Calculated properties

DFT-PBE run on MnMg7As4 (space group P-42m), pressurized to 2 GPa finished: atomic volume = 22.0 Å³/atom
WC run on Hf2SnSiO8 (space group Pm) finished: atomic volume = 11.3 Å³/atom
DFT (LDA) run on GaScN2 (space group Cm), (001)-plane biaxial strain: -1.5% finished: atomic volume = 11.8 Å³/atom
DFT-r2SCAN run on YIn3Sc4N8 (space group Pm) finished: atomic volume = 12.3 Å³/atom
DFT-PBE run on NiCoAs2 (space group P-3m1) finished: atomic volume = 14.1 Å³/atom
DFT (LDA) run on Mg2AsI (space group R3m) finished: atomic volume = 30.8 Å³/atom
DFT-r2SCAN run on Nb2CN (space group Imm2), (010)-plane biaxial strain: +3% finished: atomic volume = 12.0 Å³/atom
DFT-PBE run on phenacite-type Ge3N4, uniaxial strain ε = +1% along [0001] finished: atomic volume = 12.8 Å³/atom
PET-MAD-S 1.6 (machine-learned potential) run on HfZrN2F2 (space group P-4m2), +2% uniaxial strain along [110] finished: atomic volume = 11.6 Å³/atom
DFT-PBEsol run on TiSi (space group Cmmm) finished: atomic volume = 14.1 Å³/atom
PET-OMAD-S (machine-learned potential) run on Mg4PI5 (space group P-62m) finished: atomic volume = 34.0 Å³/atom
PET-OMat-S (machine-learned potential) run on Mn5FeSn2 (space group Amm2) finished: atomic volume = 13.1 Å³/atom